Calculated properties

compound & symmetry & system & functional & remark & result \\
\hline
BaRh$_2$P$_2$ & I4/mmm & neutral Ba vacancy defect ($\mathrm{v_{Ba}}$), simulation box of 25 atoms & LDA & - & density of states within about 0.4 eV of the Fermi level 0.581 states/eV per atom \\
Ba$_3$Sr$_2$Al$_5$Sn & P$\bar{6}$m2 & Hg on the Al site ($\mathrm{Hg_{Al}}$) (4-fold site), 1 in every 20 substituted & PBEsol & - & density of states within about 0.4 eV of the Fermi level 0.506 states/eV per atom \\
D022 TiAl$_3$ & I4/mmm & Mg on the Ti site ($\mathrm{Mg_{Ti}}$), 20% Mg doping & vdW-DF3-opt2 & - & density of states within about 0.4 eV of the Fermi level 0.403 states/eV per atom \\
Co$_3$CuAl$_2$ & P4mm & neutral Al vacancy defect ($\mathrm{v_{Al}}$) (next to 4 Al, 9 Co and 1 Cu), simulation box of 24 atoms & HSE06 & - & density of states within about 0.4 eV of the Fermi level 0.256 states/eV per atom; spin polarisation near the Fermi level -9.30 %; net spin moment of the cell 20.59 μB; largest spin moment on one atom 1.967 μB \\
Ti2CuAl3 & P3m1 & - & r²SCAN & - & density of states within about 0.4 eV of the Fermi level 0.660 states/eV per atom \\
Ta$_2$MoAl$_8$Ni & P3m1 & - & optB88-vdW & - & density of states within about 0.4 eV of the Fermi level 0.332 states/eV per atom \\
Ni5InTe & P4/mmm & neutral In vacancy, 28-atom cell & HSE12s & - & density of states within about 0.4 eV of the Fermi level 0.336 states/eV per atom \\
6R-CaSi$_2$ & R$\bar{3}$m & neutral Si vacancy defect ($\mathrm{v_{Si}}$) (site 1 of 2), simulation box of 24 atoms & revTPSS & doubtful & density of states within about 0.4 eV of the Fermi level 0.238 states/eV per atom \\